Computed values

a-Al-Sn-Zn-O (Al:Sn:Zn = 1:2:4) containing an H_i defect, electron chemical potential at the CBM, ½H2 as the reservoir; r²SCAN (remark: a learned potential made the glass; not checked against measurements; some of its traps are shallow in r2SCAN, and may ionise in a larger cell); standard deviation of the formation energy over sites, charge state -1: 0.36 eV
the reaction SiH2SiH2* → 2 SiH2* on Si-terminated Mo3Si(110) precovered with 4.4 Cl per nm², 1.35 nm² cell; RPBE//rev-vdW-DF2 (remark: not checked against measurements); ΔEr (each adsorbed species calculated separately): -0.28 eV
α-quartz SiO2 (P3221), germanium substituting for silicon complexed with interstitial sodium, total spin moment of 0 μB in the +1 charge state and 1 μB in the 0 charge state, with a metastable structure in the +1 charge state; HSE06 (remark: one charge is never the lowest (negative U); one vibration describes it poorly; from an extrapolated curve; such values missed their lab check); HR factor, q = 0, starting at the q = +1 geometry: 81
the reaction Zr(CH3O)(MeCp)2(CH3)* + H* → Zr(MeCp)2(CH3)* + CH3OH* on Al-terminated D023-ZrAl3(110); RPBE//rev-vdW-DF2 (remark: this method puts whole depositions too far uphill); ΔEr (each adsorbed species calculated separately): 0.61 eV
bixbyite In2O3 (Ia-3), gallium substituting for indium complexed with nitrogen substituting for oxygen, charge 0, C1 symmetry, atom: the defect's N, with 1 Ga, 3 In and 1 O as neighbours; r²SCAN; single-atom spring constant k_max along the stiffest direction with all other atoms clamped: 16.6 eV/Å²; on-site IFC (intermediate axis, other atoms fixed): 9.38 eV/Å²; self-force constant along the softest principal axis with the rest of the lattice frozen: 6.65 eV/Å²
m-HfO2 (-111) slab in vacuum (P21/c, 6 cation layers), 2×1 lateral cell (87 Å²), no adsorbates, 2 substitutional Y at Hf sites and 1 V_O, dopants in the subsurface cation layer; LDA on r²SCAN+rVV10 geometries (remark: not checked against measurements; includes a move of the O vacancy to the surface); ΔE_sol (host + bixbyite Y2O3 → doped host + monoclinic HfO2): 0.440 eV per Y; change in vacuum-level offset upon doping (face nearer the dopants minus far face): -0.31 eV
zinc-blende Ge0.5Si0.5 (F-43m), sodium substituting for germanium; r²SCAN; Bader charge on Na for defect charge state q = 0: 0.80 e
amorphous In-Ga-O with In:Ga = 2:1, O atom (neighbours Ga at 1.97 Å (which has 4 O), Ga at 2.10 Å (5 O), In at 2.12 Å (6 O), In at 2.23 Å (7 O); 1.89 Å from the defect) at an O vacancy (charge +2; the missing O was bonded to 2 In and 1 Ga; nearest metals Ga at 2.0 Å, In at 2.3 Å, In at 2.5 Å, Ga at 2.7 Å and In at 3.0 Å); LAK ΔSCF on r²SCAN geometries (remark: not checked against measurements; a learned potential made the glass; without the cell's charged background, about 0.2 eV higher per unit of positive charge); O 1s BE shift vs. mean O BE of the defect-free film: 0.77 eV
HCOOH* + Cl* -> HCOO* + HCl* on Rh (100); optB88-vdW//rev-vdW-DF2 (remark: the same calculation in rev-vdW-DF2 missed its lab check; freeing the products takes more than this barrier; probably too high; no saddle, and the path may rise further; a reactant or product has no intact minimum); forward barrier on the proposed reaction coordinate, measured from the reactants adsorbed apart from each other: 0.94 eV
Hf(HF)NF3* → HfNF3* + HF* on Hf/N-terminated HfN(100); RPBE//rev-vdW-DF2 (remark: freeing the products takes more than this barrier; a reactant or product has no intact minimum); energy barrier for the surface reaction from the adsorbed initial state: 0.31 eV
isolated Ir adatom on Au(100); r²SCAN+rVV10 (remark: the adatom is metastable, as it's lower once it enters or rearranges the surface; functionals disagree on its spin); place-exchange energy with a surface atom: -0.763 eV
clean (10-10) surface of β-Si3N4, In atom (in CH3In; bonded to C, and to 2 N of the surface) of reacted InMe3 (split into CH3In (on N) and 2 × CH3 (on Si)), at a coverage of 0.76/nm²; HSE06 ΔSCF on r²SCAN+rVV10 geometries (remark: its lab check passed, but had no case like this; its calibration, in a metal, may not carry over; other products may be lower); EB(In 3d5/2) (adsorbate-free surface E_vac = 0, calibrated to one experimental line): 451.52 eV